DFT results

| Formula | Symmetry | Theory | Remark | Result |
|---|---|---|---|---|
| Sc2InBN4 | Pm | SOGGA | doubtful | mean electronic dielectric constant ε_∞ 7.973; long-wavelength index of refraction (isotropic average) 2.824 |
| ordered Mg₀.₅Hg₀.₂₅Zn₀.₂₅Te | I-42m | PBEsol | doubtful | mean electronic dielectric constant ε_∞ 8.185; long-wavelength index of refraction (isotropic average) 2.861 |
| ordered K₁.₅Na₀.₅WO₄ | P-3m1 | PBEsol | - | mean electronic dielectric constant ε_∞ 2.703; long-wavelength index of refraction (isotropic average) 1.644; birefringence Δn (n_e − n_o) 0.033 |
| La3Tl3S3Te2Se | Cm | PBEsol | - | mean electronic dielectric constant ε_∞ 8.466; long-wavelength index of refraction (isotropic average) 2.909 |
| ordered Mg₀.₂Zn₀.₈Te₀.₆Se₀.₄ | P1 | PBEsol | - | mean electronic dielectric constant ε_∞ 7.796; long-wavelength index of refraction (isotropic average) 2.792 |
| MgGeAs₂ | I-42d | r2SCAN | doubtful | mean electronic dielectric constant ε_∞ 10.01; long-wavelength index of refraction (isotropic average) 3.164 |
| PbAl₂HfSe₆ | R-3 | r2SCAN | - | mean electronic dielectric constant ε_∞ 8.045; long-wavelength index of refraction (isotropic average) 2.836 |
| NaSbO₂ | C2/c | r2SCAN+D3(BJ)-ATM | - | mean electronic dielectric constant ε_∞ 4.084; long-wavelength index of refraction (isotropic average) 2.021 |